Calculated properties

We ran DFT-LDA on the Ge_Sb defect in skutterudite Ru4SrSb12 (sublattice concentration 1/24) and found that its N(E) within ~0.4 eV of EF is 0.553 states/eV per atom. We ran r2SCAN+SOC on the Sc_i^0 defect in Sn3NiPd2Sc3 (P-62m) (27-atom simulation cell, with respect to the elemental phases) (remark: doubtful: it includes the strain energy of another functional's geometry) and found that its E_f is 3.5 eV.